Calculated properties

Crystal & Symmetry & Method & Result \\
\hline
BaFe₂O₁₄P₄ & P-1 & r2SCAN+U & shear modulus 44.7 GPa; Young's modulus 106 GPa; Poisson ratio 0.19; density 3.49 g/cm³; hydrostatic bulk modulus 54.5 GPa; universal anisotropy index 0.40 \\
Au₂BaBiSb & P2₁/m & r2SCAN+rVV10 & electrons per atom (filled shells, Bi 6p) 3.9; band centre from the Fermi level (filled shells, Bi 6p) -2.95 eV; electrons per atom (filled shells, Sb 5s) 1.8; band centre from the Fermi level (filled shells, Sb 5s) -9.47 eV; electrons per atom (filled shells, Sb 5p) 3.8; band centre from the Fermi level (filled shells, Sb 5p) -3.40 eV \\